DFT results

According to PBE+U, orthorhombic FeAgF₃ [Pnma] has a lattice constant a of 5.769 Å, a lattice constant b of 8.242 Å and a lattice constant c of 5.738 Å.
According to GGA-PBE, orthorhombic PtSi₂C₂Sn [Imm2] (uniaxial strain ∥ [100]: +1%) has a volume of 14.5 Å³ per atom.
According to MACE-MPA-0 (machine-learned potential), orthorhombic ordered Sn₀.₅Ge₀.₅O₂ [Cmmm] ([100], [001] shear strain component = +0.75%) (remark: without LO-TO splitting) has a highest zone-center phonon of 733 cm⁻¹.
According to r²SCAN, cubic MgGe₂TeO₆ [Fm3̄m] has an electron effective mass of 0.34 electron masses.
According to HSEsol, trigonal AlSc₂N₃ [P3̄m1] has a calculated smallest direct gap of 2.966 eV.
According to PET-OMat-S (machine-learned potential), Ta2Cu [P4/mmm] has a shear modulus (Hill average) of 37.21 GPa, a Young's modulus (Hill average) of 103.8 GPa, an elastic constant C11 of 209.9 GPa, an elastic constant C12 of 153.8 GPa, an elastic constant C13 of 136.6 GPa and an elastic constant C33 of 209.7 GPa.
According to GGA-PBEsol, In2SSe2 [P3m1] has a calculated band gap of 0.00 eV.
At the MEAM (force field) level, B2 CoFe [Pm-3m] (+2.4% uniaxial strain along [001], other dimensions held) shows an energy relative to the unstrained cell of 5.051 meV/atom and a uniaxial stress, positive in tension of 5.620 GPa.
According to GGA-PBE, a freestanding sheet of ReMoSe₄ has a lattice constant a of 3.245 Å, a lattice constant b of 5.788 Å, a mean distance to the nearest neighbour of 2.524 Å and a height between the outermost atoms of 3.574 Å.
According to AM05, cubic barium hexaboride [Pm3̄m] ((111) plane strained biaxially by +1.5%) has a lowest optical phonon at the zone centre (negative if imaginary) of 165.7 cm⁻¹.
According to GGA-PBE, rhombohedral ordered ScTa₀.₅Nb₀.₅Se₃ [R3] ((0001) plane strained biaxially by +2%) has a density of states within about 0.2 eV of the Fermi level of 0.558 states/eV per atom, an energy relative to the unstrained cell of 5.454 meV/atom and a mean in-plane stress, positive in tension of 1.883 GPa.
At the HSE06@PBE level, a freestanding sheet of palladium ditelluride (in-plane strain: +1%, biaxial) shows a calculated smallest direct gap of 1.900 eV.